Simulation summary

At the LDA level, a (100)-oriented surface of NiCoSi4 (space group Pmmn, orthorhombic) (thickness t = 3.8 Å) shows a density of states within about 0.2 eV of the Fermi level of 0.440 states/eV per atom.
According to r²SCAN, WMo (space group Pmm2) has a density of states within about 0.2 eV of the Fermi level of 0.488 states/eV per atom.
According to r²SCAN+rVV10, a (110) film of AgSc (thickness ~10 Å, Mg replacing the outermost Sc atoms) has a density of states within about 0.2 eV of the Fermi level of 0.531 states/eV per atom.
At the GGA-PBEsol level, the (101) surface of Th2Cu (space group I4/mcm) (6.7 Å film) shows a density of states within about 0.2 eV of the Fermi level of 1.405 states/eV per atom.
At the GGA-PBE level, Sn2CuAu (space group Pnnm, orthorhombic) shows a density of states within about 0.2 eV of the Fermi level of 0.338 states/eV per atom.
At the GGA-PBEsol level, a (010)-oriented surface of titanium monosilicide (space group Cmmm, orthorhombic) (thickness t = 6.2 Å) shows a density of states within about 0.2 eV of the Fermi level of 0.732 states/eV per atom.
According to GGA-PBEsol, a (100)-oriented surface of Cu2Pd5 (space group C2/m, monoclinic) (thickness t = 16.4 Å) has a density of states within about 0.2 eV of the Fermi level of 1.300 states/eV per atom.
At the GGA-PBE level, the (111) surface of NiSi2 (space group Fm-3m) (18.9 Å film) shows a density of states within about 0.2 eV of the Fermi level of 0.321 states/eV per atom.
According to GGA-PBEsol, CoRuGeSi (space group P21, monoclinic) has a density of states within about 0.2 eV of the Fermi level of 0.498 states/eV per atom, a spin polarisation near the Fermi level of -18.50 % and a largest spin moment on one atom of 0.705 μB.
At the GGA-PBE level, a (0001)-oriented surface of AuMg3 (space group P63/mmc, hexagonal) (thickness t = 17.2 Å) shows a density of states within about 0.2 eV of the Fermi level of 0.338 states/eV per atom.
At the MS2 level, a (11-20)-oriented surface of palladium(II) selenide (space group P63/mmc, hexagonal) (thickness t = 3.9 Å) shows a density of states within about 0.2 eV of the Fermi level of 0.883 states/eV per atom.
According to r²SCAN+rVV10, a (100)-oriented surface of AlAg3 (space group Pmmn, orthorhombic) (thickness t = 9.2 Å) (remark: doubtful) has a density of states within about 0.2 eV of the Fermi level of 0.302 states/eV per atom.
At the GGA-PBEsol level, a (110)-oriented surface of NiPdFeMn (space group P4mm, tetragonal) (thickness t = 7.6 Å) shows a density of states within about 0.2 eV of the Fermi level of 0.754 states/eV per atom, a spin polarisation near the Fermi level of -47.82 % and a largest spin moment on one atom of 3.961 μB.
According to rev-vdW-DF2, a (111) film of Tl3Th (thickness ~11 Å, Lu replacing the outermost Th atoms) (remark: doubtful) has a density of states within about 0.2 eV of the Fermi level of 0.707 states/eV per atom.
According to LDA, the (100) surface of Ca3GaAl2Sb (space group Imm2) (6.5 Å film) has a density of states within about 0.2 eV of the Fermi level of 0.444 states/eV per atom.
At the GGA-PBE level, a (11-20)-oriented surface of Ti2OS2 (space group P-6m2, hexagonal) (thickness t = 5.0 Å) shows a density of states within about 0.2 eV of the Fermi level of 0.368 states/eV per atom.
According to r²SCAN, a (001)-oriented surface of monoclinic cobalt diantimonide (thickness t = 11.5 Å) has a density of states within about 0.2 eV of the Fermi level of 0.403 states/eV per atom.
According to GGA-PBEsol, a (10-10)-oriented surface of AgLi (space group R-3m, rhombohedral) (thickness t = 4.2 Å) has a density of states within about 0.2 eV of the Fermi level of 0.403 states/eV per atom.
At the GGA-PBE level, a (100)-oriented surface of Zr2HfN3 (space group P21/m, monoclinic) (thickness t = 5.6 Å) shows a density of states within about 0.2 eV of the Fermi level of 0.458 states/eV per atom.
According to rSCAN, palladium has a density of states within about 0.2 eV of the Fermi level of 1.992 states/eV per atom and a mean Fermi velocity of 3.009 10⁵ m/s.
According to GGA-PBEsol, PtRu2 (space group C2/m, monoclinic) has a density of states within about 0.2 eV of the Fermi level of 0.937 states/eV per atom.
At the RPBE level, a (11-20)-oriented surface of AgCo (space group P-6m2, hexagonal) (thickness t = 5.4 Å) shows a density of states within about 0.2 eV of the Fermi level of 1.219 states/eV per atom, a spin polarisation near the Fermi level of -74.18 % and a largest spin moment on one atom of 1.883 μB.
According to rSCAN, a (010) film of TaW (about 9 Å thick ({110} on the underlying cubic axes), with Nb for the outermost Ta) has a density of states within about 0.2 eV of the Fermi level of 0.753 states/eV per atom.
According to WC, a (100)-oriented surface of WNb (space group Cmmm, orthorhombic) (thickness t = 6.4 Å) has a density of states within about 0.2 eV of the Fermi level of 1.824 states/eV per atom.
At the GGA-PBEsol level, tetragonal WSi2 (space group I4/mmm) shows a density of states within about 0.2 eV of the Fermi level of 0.089 states/eV per atom.
According to revPBE+D3(BJ), a (100)-oriented surface of Ag2SrAs2 (space group P4/nmm, tetragonal) (thickness t = 8.8 Å) has a density of states within about 0.2 eV of the Fermi level of 0.396 states/eV per atom.
At the LDA level, a (001)-oriented surface of rutile vanadium dioxide (space group P42/mnm, tetragonal) (thickness t = 7.0 Å) shows a density of states within about 0.2 eV of the Fermi level of 0.632 states/eV per atom, a spin polarisation near the Fermi level of 21.81 % and a largest spin moment on one atom of 0.432 μB.
At the WC level, a (001) film of NiCu6 (about 8 Å thick ({311} on the underlying cubic axes), with Au for the outermost Cu) shows a density of states within about 0.2 eV of the Fermi level of 0.403 states/eV per atom.
At the GGA-PBEsol level, a (0001)-oriented surface of Fe6LiGe4 (space group R-3m, rhombohedral) (thickness t = 19.2 Å) (remark: doubtful) shows a density of states within about 0.2 eV of the Fermi level of 0.816 states/eV per atom and a spin polarisation near the Fermi level of -37.23 %.
At the GGA-PBE level, In2BP2As (space group I-4m2, tetragonal) (remark: doubtful) shows a density of states within about 0.2 eV of the Fermi level of 0.063 states/eV per atom.
At the r²SCAN level, a sheet of 2H-NbS2 (space group P63/mmc) (1 layer) shows a density of states within about 0.2 eV of the Fermi level of 0.853 states/eV per atom.
According to LDA, CuCoSi2 (space group Pmn21, orthorhombic) has a density of states within about 0.2 eV of the Fermi level of 0.389 states/eV per atom.